DFT results

PtZnGa<sub>8</sub>, (010) thin film, with a thickness of about 12 Å, orientation given in the ordered crystal's own axes by DFT-PBE -> electron work function 4.0 eV
rhombohedral ScInO<sub>3</sub>(0001) (R-3), slab thickness = 14.3 Å by DFT-r2SCAN -> surface energy per unit area 1.4 J/m2
chalcopyrite magnesium germanium arsenide(110), slab thickness = 10.6 Å by DFT-PBEsol -> surface energy per unit area 0.7 J/m2
HfZrGe2O8 (C2), neutral O vacancy (site 2 of 2), 24-atom cell, from the pure elements by SevenNet-l3i5 (machine-learned potential) -> formation energy E<sub>f</sub> 3.8 eV